Q: What does LDA give for a (100)-oriented surface of VPt₇ in I4/mmm, #139 (film thickness 7.8 Å)?
A: The E_vac − EF is 5.47 eV.

Task: estimate the GGA-PBEsol result for a (101) thin film of W₂Cr (approximately 12 Å thick, {310} in cubic notation).
Answer: E_vac − EF 3.92 eV

Q: What does MS-PBEl give for the (101) surface of L10 VIr in P4/mmm (17.4 Å film)?
A: The E_vac − EF is 4.42 eV.

Task: estimate the revTPSS result for a (101̄0)-oriented surface of TlAlMo₂O₈ in P3̄m1, #164 (film thickness 4.8 Å).
Answer: E_vac − EF 4.55 eV

Q: What does HSE give for a (100) film of NbPt (about 9 Å thick)?
A: The E_vac − EF is 4.71 eV.

Q: What does GGA-PBEsol give for a (100)-oriented surface of Y₃Rh in Pnma, #62 (film thickness 3.5 Å)?
A: The E_vac − EF is 3.12 eV.

Task: estimate the r²SCAN result for a (100)-oriented surface of BaZn₂Bi₂ in I4/mmm, #139 (film thickness 10.0 Å).
Answer: E_vac − EF 3.70 eV

Task: estimate the r2SCAN+SOC result for the (101) surface of Mg2Pt in I4/mcm (14.7 Å film).
Answer: E_vac − EF 3.86 eV